Simulation summary

Within transition-state theory on HSE06-D3(BJ)//r2SCAN+rVV10, MoO2Cl2 adsorbed on a full inhibitor layer of (dimethylamino)trimethylsilane (bound by SiMe3(NMe2) + H* → SiC3H9* + C2H7N; 2.8 per nm²) on amorphous SiO$_2$ film surface with an areal OH density of 4.1/nm² (surface cell area 1.45 nm²) (remark: not checked against measurements; one patch of a glass that a learned potential made; the slab has a lower form; with estimated vibrations) is found to have a log10 of the molecular desorption rate constant in s⁻¹ at 250 °C of 12.1 and a log10 of the molecular desorption rate constant in s⁻¹ at 400 °C of 13.1.

Within transition-state theory on optB88-vdW//r2SCAN+rVV10, bis(ethylcyclopentadienyl)ruthenium adsorbed on a full inhibitor layer of benzotriazole (bound by benzotriazole → C6H4N3* + ½ H2; 4.7 per nm²) on bare Cu(111) (1.48 nm² cell) (remark: not checked against measurements; with estimated vibrations) is found to have a log10 of the molecular desorption rate constant in s⁻¹ at 150 °C of 10.6, a log10 of the molecular desorption rate constant in s⁻¹ at 250 °C of 12.0 and a log10 of the molecular desorption rate constant in s⁻¹ at 350 °C of 13.0.

SiH4 adsorbed on H–Si(110) (every top-layer Si singly H-terminated) (surface cell area 1.25 nm²) was studied in transition-state theory on rev-vdW-DF2//r2SCAN+rVV10 (remark: not checked against measurements), where its log10 of the molecular desorption rate constant in s⁻¹ at 150 °C equals 12.9, its log10 of the molecular desorption rate constant in s⁻¹ at 250 °C equals 13.0, its log10 of the molecular desorption rate constant in s⁻¹ at 350 °C equals 13.1 and its log10 of the molecular desorption rate constant in s⁻¹ at 450 °C equals 13.1.

Tetrakis(dimethylamido)hafnium adsorbed on a full inhibitor layer of 3-hexyne (bound by hexyne → C6H9* + ½ H2; 3.4 per nm²) on pristine Co(0001) (surface cell area 1.47 nm²) was studied in transition-state theory on rev-vdW-DF2//r2SCAN+rVV10 (remark: not checked against measurements; with estimated vibrations), where its log10 of the molecular desorption rate constant in s⁻¹ at 150 °C equals 12.6.

A full inhibitor layer of C6H6 (bound by C6H6 → C6H6*) on pristine Ru(0001) (2.5 molecules per nm² in a 1.57 nm² surface cell) was studied in transition-state theory on optB88-vdW//r2SCAN+rVV10 (remark: r2SCAN+rVV10 missed its lab check on layers' densities and losses), where its log10 of the molecular desorption rate constant in s⁻¹ at 150 °C equals -1.5, its log10 of the molecular desorption rate constant in s⁻¹ at 250 °C equals 2.0, its log10 of the molecular desorption rate constant in s⁻¹ at 350 °C equals 4.4 and its log10 of the molecular desorption rate constant in s⁻¹ at 450 °C equals 6.1.

Mo(CO)6 adsorbed on a full inhibitor layer of 2,2,6,6-tetramethyl-3,5-heptanedione (enol) (bound by Hthd → C11H19O2* + ½ H2; 1.3 per nm²) on pristine Mo(110) (surface cell area 1.54 nm²) was studied in transition-state theory on optB88-vdW//r2SCAN+rVV10 (remark: not checked against measurements; it binds more strongly between the inhibitors; with estimated vibrations), where its log10 of the molecular desorption rate constant in s⁻¹ at 150 °C equals 11.7.

Tricarbonyl(trimethylenemethane)ruthenium adsorbed on a full inhibitor layer of butylphosphonic acid (bound by BuPO3H2 → PC4H10O3* + H*; 3.8 per nm²), less one molecule per cell, on clean C54-TiSi$_2$(001) surface (surface cell area 1.57 nm²) was studied in transition-state theory on rev-vdW-DF2//r2SCAN+rVV10 (remark: not checked against measurements; the slab has a lower form; with estimated vibrations), where its log10 of the molecular desorption rate constant in s⁻¹ at 150 °C equals 12.4.

Tricarbonyl(trimethylenemethane)ruthenium adsorbed on a full inhibitor layer of butylphosphonic acid (bound by BuPO3H2 → PC4H10O3* + ½ H2; 5.4 per nm²), less one molecule per cell, on pristine W(110) (surface cell area 1.48 nm²) was studied in transition-state theory on optB88-vdW//r2SCAN+rVV10 (remark: not checked against measurements; the reference layer relaxed to a lower form; with estimated vibrations), where its log10 of the molecular desorption rate constant in s⁻¹ at 150 °C equals 11.8 and its log10 of the molecular desorption rate constant in s⁻¹ at 250 °C equals 12.9.

HfCl4 adsorbed on a full inhibitor layer of butylphosphonic acid (bound by BuPO3H2 + OH* → PC4H10O3* + H2O; 5.4 per nm²) on amorphous Al$_2$O$_3$ film surface with an areal OH density of 7.2/nm² (surface cell area 1.11 nm²) was studied in transition-state theory on HSE06-D3(BJ)//r2SCAN+rVV10 (remark: not checked against measurements; one patch of a glass that a learned potential made; the reference layer relaxed to a lower form; the slab has a lower form; with estimated vibrations), where its log10 of the molecular desorption rate constant in s⁻¹ at 150 °C equals 12.0 and its log10 of the molecular desorption rate constant in s⁻¹ at 250 °C equals 12.9.

(cyclopentadienyl)tris(dimethylamido)hafnium adsorbed on a full inhibitor layer of trichloro(propyl)silane (bound by Si(nPr)Cl3 + H* → SiC3H7Cl2* + HCl; 2.6 per nm²), less one molecule per cell, on amorphous Si3N4 with 4.3 NH2 and 4.3 NH per nm² (1.16 nm² cell) was studied in transition-state theory on r2SCAN+rVV10 (remark: not checked against measurements; one patch of a glass that a learned potential made; the slab has a lower form; with estimated vibrations), where its log10 of the molecular desorption rate constant in s⁻¹ at 150 °C equals 11.9.

Tricarbonyl(2,3-dimethylbutadiene)ruthenium adsorbed on a full inhibitor layer of aniline (bound by aniline → C6H6N* + ½ H2; 4.5 per nm²), less one molecule per cell, on clean (100)-oriented TiN surface (surface cell area 1.78 nm²) was studied in transition-state theory on optB88-vdW//r2SCAN+rVV10 (remark: not checked against measurements; with estimated vibrations), where its log10 of the molecular desorption rate constant in s⁻¹ at 150 °C equals 11.5.

Within transition-state theory on HSE06-D3(BJ)//r2SCAN+rVV10, BCl3 adsorbed on H-passivated Ge(100)-2×1 with each dimer atom bonded to one H (surface cell area 1.28 nm²) (remark: not checked against measurements) is found to have a log10 of the molecular desorption rate constant in s⁻¹ at 150 °C of 12.4.

Within transition-state theory on rev-vdW-DF2//r2SCAN+rVV10, H2O adsorbed on a full inhibitor layer of aniline (bound by aniline + OH* → C6H6N* + H2O; 2.7 per nm²) on native oxide of molybdenum, modeled as amorphous MoO$_3$ with 4.1 OH per nm² (surface cell area 1.46 nm²) (remark: r2SCAN+rVV10 missed its lab check on layers' densities and losses; one patch of a glass that a learned potential made) is found to have a log10 of the molecular desorption rate constant in s⁻¹ at 150 °C of 12.4.

Within transition-state theory on optB88-vdW//r2SCAN+rVV10, a full inhibitor layer of pyridine (bound by pyridine → pyridine*) on amorphous HfO2 with 6.7 OH per nm² (1.19 nm² cell, 1.7 molecules per nm²) (remark: r2SCAN+rVV10 missed its lab check on layers' densities and losses; one more molecule would fit; one patch of a glass that a learned potential made; this layer may not form) is found to have a log10 of the molecular desorption rate constant in s⁻¹ at 150 °C of 7.7, a log10 of the molecular desorption rate constant in s⁻¹ at 250 °C of 9.5, a log10 of the molecular desorption rate constant in s⁻¹ at 350 °C of 10.7 and a log10 of the molecular desorption rate constant in s⁻¹ at 450 °C of 11.5.

Within transition-state theory on HSE06-D3(BJ)//r2SCAN+rVV10, butanethiol adsorbed on Si0.5Ge0.5(100)-(2×1), with one H on each dimer atom (1.22 nm² cell) (remark: not checked against measurements; one random arrangement of the alloy) is found to have a log10 of the molecular desorption rate constant in s⁻¹ at 150 °C of 12.0 and a log10 of the molecular desorption rate constant in s⁻¹ at 250 °C of 12.9.

HfCl4 adsorbed on a full inhibitor layer of bis(dimethylamino)dimethylsilane (bound by SiMe2(NMe2)2 + H* → SiC4H12N* + C2H7N; 2.3 per nm²) on hydroxylated monoclinic ZrO2(-111), with 4.5 bridging OH per nm² (1.33 nm² cell) was studied in transition-state theory on optB88-vdW//r2SCAN+rVV10 (remark: not checked against measurements; the reference layer relaxed to a lower form; with estimated vibrations), where its log10 of the molecular desorption rate constant in s⁻¹ at 150 °C equals 12.2.

Tricarbonyl(trimethylenemethane)ruthenium adsorbed on a full inhibitor layer of butanethiol (bound by BuSH + OH* → C4H9S* + H2O; 3.1 per nm²) on amorphous Ta$_2$O$_5$ film surface with an areal OH density of 4.7/nm² (surface cell area 1.27 nm²) was studied in transition-state theory on rev-vdW-DF2//r2SCAN+rVV10 (remark: not checked against measurements; one patch of a glass that a learned potential made; the slab has a lower form; with estimated vibrations), where its log10 of the molecular desorption rate constant in s⁻¹ at 150 °C equals 12.3.